Calculations on the (102) face of orthorhombic Ta2NbPt3 in Pmma with r²SCAN yield a surface energy γ of 2.5 J m⁻².
With r²SCAN, we obtain for tetragonal Nb8Mn in I4/mmm a bulk modulus B of 151 GPa.